Calculated properties

Calculations on MgZnS₂ in Pna2₁ (+0.5% biaxial strain in the (001) plane) with GGA-PBEsol (remark: without LO-TO splitting) yield a top zone-centre optical mode of 355 cm-1. Calculations on ZrTiTa₂Si₂ in P4mm with r²SCAN yield a density of states N(E) averaged over approximately E_F ± 0.2 eV of 0.432 states/eV per atom.